## VV⁰ (cap Ge, back Sn) in 3C-SiC at strain ε = (+0.5, +0.5, +0.5)%
r2SCAN hyperfine tensor results
¹³C dipolar hyperfine coupling b at C1: 20.3 MHz